First-principles data

formula; space group; case; method; remark; result
beta-trisilicon tetranitride; -; Va(N)-H(i), charge -3, spin 1/2, on the N site with 3 Si at a mean 1.74 Å, about Cs symmetry, nucleus: Si with 4 N at 1.71 to 1.75 Å, 5.01 Å from the atom with the most spin, mean of 2 alike; DFT-HSE06; the isotropic part lacks core polarization; "principal ²⁹Si hyperfine value (smallest in size) -58.3 MHz; principal ²⁹Si hyperfine value (middle in size) -58.5 MHz; principal ²⁹Si hyperfine value (largest in size) -66.1 MHz"
hydroxylated (101) face of α-cristobalite (SiO2) bearing 4.9 Q³ silanols per nm²; -; "etch step (*O)3ZrF + HF(g) + H2O(g) → (*O)2ZrF2···*OH + H2O(g) (HF adding across the Zr-O back bond, with H2O as the proton's relay; Zr in place of the reacting Si atom), cell area 1.63 nm²"; rev-vdW-DF2//r2SCAN+rVV10; "not checked against measurements; a better way to the gas may need less"; desorption energy of the gaseous product 0.80 eV
zincite (zinc(II) oxide); -; Pb(Zn) center, in the q = +2 charge state; DFT-r2SCAN; such values missed their lab check; "initial-state O 1s binding-energy shift from the perfect crystal (one atom 2.1 Å from the defect's centre, the lower in value of 2 sorts there) 1.87 eV; initial-state O 1s binding-energy shift from the perfect crystal (mean over 3 atoms 2.1 Å from the defect's centre, the higher in value of 2 sorts there) 1.93 eV; initial-state O 1s binding-energy shift from the perfect crystal (one atom 3.0 Å from the defect's centre) 1.11 eV"
monolayer WSe2 capped with amorphous Al2O3; -; "Se atom (bonded to 3 W at 2.52 Å; 1.6 Å into the monolayer WSe2 from the interface) in a stack"; HSE06 ΔSCF on HSE06+D3(BJ) geometries; "atoms' shifts narrowly missed their lab check; one small model of the interface"; core-level Se 3d binding-energy shift (relative to the mean line inside the monolayer WSe2) 0.01 eV
CaCo2Si2; I4/mmm; r2SCAN structure; LAK; -; "ballistic conductance per area (across the (001) plane) 0.543 ×10¹⁵ S/m²; ballistic conductance per area (across the (100) plane) 0.422 ×10¹⁵ S/m²; ballistic conductance per area (across the (110) plane) 0.411 ×10¹⁵ S/m²; ballistic conductance per area (across the (101) plane) 0.446 ×10¹⁵ S/m²; ballistic conductance per area (across the (111) plane) 0.419 ×10¹⁵ S/m²"
decomposition of surface-bound HCOOH to surface-bound HCOO and hydrogen adatom on Ru(10-15); -; -; rev-vdW-DF2; this method missed its lab check; "activation barrier from the adsorbed reactant 0.47 eV; energy of the transition state relative to the gas-phase reactant -0.83 eV"
decomposition of surface-bound CCHC(C)O to surface-bound CCC(C)O and hydrogen adatom on Mo(110); -; -; optB88-vdW//rev-vdW-DF2; the same calculation in rev-vdW-DF2 missed its lab check; activation barrier from the adsorbed reactant 1.07 eV
gas-phase reaction Ru(CO)4(PF3)⁻ → Ru(CO)4⁻ + PF3; -; -; ωB97M-V//ωB97X-D3(BJ); not checked against measurements; dissociation energy at 0 K 0.49 eV
F in place of one Si atom 0.5 Å below the Si-terminated tetragonal WSi2(112) surface; -; F relaxes off the site; rev-vdW-DF2; "a whole plane shifted sideways, so it may depend on the slab's size; metastable, as the impurity lies lower away from the site"; "height of F above the clean surface's top atoms 0.61 Å; displacement of F from the lattice site 1.90 Å; distance from F to the nearest Si 1.74 Å; Bader charge of F -0.84 e; largest displacement of a host atom 0.38 Å"
a-In2O3; -; reaction In-O + H2O → In-OH + H-O of one molecule with one In-O bond, attack on the In of one InO5 unit, at a 2.07 Å bond selected for a low-lying TS and product, leaving O shared by 3 In at 90° and 143° to that bond; transition-state theory on r2SCAN+rVV10; "not checked against measurements; a learned potential made the glass; other bonds change too; the search is unsure in glasses with a metal; includes the molecule's move from another atom, where it may react more easily; rough, as the saddle's unstable mode wasn't resolved; the attacked bond doesn't fully break; a higher saddle may lie on the way; no tunnelling or back reaction"; "log10 of the rate constant in s⁻¹ (once the molecule is beside the bond, 400 °C) 12.1; log10 of the rate constant in s⁻¹ (once the molecule is beside the bond, 900 °C) 12.5"
amorphous InGaZnO4; -; "In atom (bonded to 6 O; 2.52 Å from the defect) at an O vacancy holding two H (charge +2; as one H on metal and a hydroxyl; the missing O was bonded to 3 In and 1 Zn; nearest metals Zn at 1.7 Å, In at 2.2 Å, In at 2.3 Å, In at 2.5 Å and Zn at 3.0 Å)"; HSE06 on r2SCAN geometries; "such values missed their lab check, which had only other elements; a learned potential made the glass"; quadrupole coupling C_Q of ¹¹⁵In -229 MHz
an O vacancy with added 2 H near the interface of amorphous Al2O3 on amorphous InGaZn4O7; -; 5.2 Å into the amorphous Al2O3 from interface 1; DFT-HSE06; "one site in one model; the passivant doesn't stay bonded at the defect; includes a wider rearrangement of the stack; an unsure charge correction; this method missed its lab check"; transition level above valence band of amorphous InGaZn4O7 (+4/+2) 2.42 eV
polar orthorhombic (Pca21) ZrO2 with Gd on 6.25% of the cation sites and compensating vacancies on 1.56% of the O sites; -; stress-free, one quasi-random Zr30Gd2O63 cell; DFT-HSE06; "not checked against measurements; 4f levels left out"; theoretical band gap (counting any defect levels) 5.1 eV
N_O defect in amorphous Ga2O3; -; O position with first-shell Ga at 1.86, 1.89, 1.96 Å in the undefected host, EF at the CB minimum, (1/2)N2 and (1/2)O2 as energy references; HISS; "a learned potential made the glass; not checked against measurements, and a related check on crystals missed; one site in one model"; "formation energy (charge +1) 7.00 eV; formation energy (charge -1) 2.51 eV"
H-passivated Si(111) (one H per top-layer Si) after substitution of Cl for H at 0.9 nm⁻²; -; recoil ejection of SiCl from the surface, 1.15 nm² cell, 0 K, one simulation of a 9.622 eV kick along the outward normal to the whole SiCl unit, which is anchored by 3 Si-Si bonds and whose Si sits 2.09 Å below the top atom; r2SCAN molecular dynamics; -; "magnetic moment within the SiCl's atomic spheres (at 9.68 fs) 0.00 μB; magnetic moment within the SiCl's atomic spheres (at 20.16 fs) 0.00 μB; magnetic moment within the SiCl's atomic spheres (at 33.89 fs) 0.00 μB; magnetic moment within the SiCl's atomic spheres (at 49.26 fs) 0.17 μB; magnetic moment within the SiCl's atomic spheres (at 69.06 fs) 0.11 μB; magnetic moment within the SiCl's atomic spheres (at 93.26 fs) 0.22 μB"
scission of surface-bound CHCHCCCHCHCC into surface-bound CCCHCHCC and C2H2 on the Al/Ir termination of IrAl(110); -; -; harmonic transition-state theory on RPBE//rev-vdW-DF2; -; "log10 of the forward rate constant in s⁻¹ (200 °C) -1.7; log10 of the forward rate constant in s⁻¹ (300 °C) 0.9; log10 of the forward rate constant in s⁻¹ (400 °C) 2.7; log10 of the backward rate constant in s⁻¹ (300 °C, per site at unit coverages) 1.0"
RhCl on Si-terminated RhSi(011) in the MnP structure, indexed with b < a < c; -; -; rev-vdW-DF2; some starts fell apart, so it may be short-lived; "shortest bond from adsorbate Rh to surface Si 2.20 Å; shortest bond from adsorbate Rh to surface Rh 2.69 Å; Rh-Cl bond length within the adsorbate 2.29 Å"
B-substituted wurtzite AlN (8.33% of all cation sites) with substitution limited to every second c-plane cation layer; -; Al44B4N48 supercell, zero stress, monodomain; DFT (LDA); not checked against measurements; "elastic constant C11 411 GPa; elastic constant C12 148 GPa; elastic constant C13 118 GPa; elastic constant C33 387 GPa; elastic constant C44 121 GPa"
AlFI(a) → AlI(a) + F(a) on the Al-terminated (110) face of Al3Ta; -; -; harmonic transition-state theory on RPBE//rev-vdW-DF2; the surface itself rearranges; log10 of the backward rate constant in s⁻¹ (300 °C, per site at unit coverages) 12.8
amorphous In-Ga-Zn-O (In:Ga:Zn = 1:4:1); -; "Ga atom (bonded to 5 O; to 4 O without the defect; 2.47 Å from the defect) at interstitial H (charge -1; as a hydroxyl; nearest metals Ga at 2.4 Å, Ga at 2.5 Å, In at 2.6 Å, Ga at 2.7 Å and In at 2.9 Å)"; LAK on r2SCAN geometries; "such values missed their lab check; a learned potential made the glass; metals trap two of the electrons, and in HSE06 such forms are almost never as stable as charge +1; includes a lasting rearrangement of the glass"; quadrupole coupling C_Q of ⁷¹Ga -26.3 MHz
Si-Si bond cleavage in Si(SiH3)(OH)2-SiH3 (a cluster model of silicon) by OH⁻ in aqueous solution; -; 3 extra explicit H2O, [etchant] = 1 M, associative pathway; r2SCAN-D4/SMD//B3LYP-D4; this method missed its lab check; "Gibbs energy of the reactant complex relative to the separated reactants (25 °C) -19.3 kJ/mol; Gibbs energy of the first transition state relative to the separated reactants (Si-O forms, 25 °C) 31.2 kJ/mol; Gibbs energy of the first intermediate relative to the separated reactants (adduct, 25 °C) 7.6 kJ/mol; Gibbs energy of the second transition state relative to the separated reactants (Si-Si breaks, 25 °C) 10.0 kJ/mol; Gibbs energy of the second intermediate relative to the separated reactants (with the bond broken and a new group on the center, 25 °C) -25.4 kJ/mol; Gibbs energy of the third transition state relative to the separated reactants (H transfer, 25 °C) -23.1 kJ/mol"
the transition state of the gas-phase oxidative addition Ir(EtCp) + HI → IrH(EtCp)I; -; triplet path; ωB97X-D3(BJ); -; "magnitude of the imaginary frequency 795 cm-1; total Hirshfeld charge on the first reactant's atoms -0.19 e; net spin population on the first reactant's atoms 1.79"
bare TiN(100); -; "tricarbonyl(2,3-dimethylbutadiene)ruthenium adsorbed on a full inhibitor layer of trimethoxy(propyl)silane (bound by Si(nPr)(OMe)3 → SiC5H13O2* + CH3O*; 1.7 per nm²), less one molecule per cell,, 1.78 nm² cell, gas at 10 Pa"; transition-state theory on r2SCAN+rVV10; "not checked against measurements; with estimated vibrations"; log10 of the equilibrium fractional coverage by the intact molecule, ignoring reactions (250 °C) -0.2
gas-phase dissociative ionization e⁻ + TiCpCl3 → TiCpCl2 + Cl⁺ + 2 e⁻; -; -; r2SCAN-D4//ωB97X-D3(BJ); not checked against measurements; thermochemical threshold energy at 0 K 16.89 eV